First-principles data

Nb4InC2P (P-6m2), point defect S_P, substitution level 1/4
functional: r²SCAN
lattice constant a: 3.251 Å
lattice parameter c: 12.94 Å
average of the 6 shortest interatomic distances from the doping site: 2.568 Å
ΔV_atom/V_atom: 0.024 %